bis(1-dimethylamino-2-propoxo)copper adsorbed on α-cristobalite SiO2(101) with 4.9 single silanols per nm², molecular adsorption, coverage 0.61 nm⁻² by HSE06-D3//r²SCAN+rVV10 (remark: the same calculation in r2SCAN+rVV10 missed its lab check) => adsorbate binding energy E$_{b}$ (more negative = stronger binding) -1.97 eV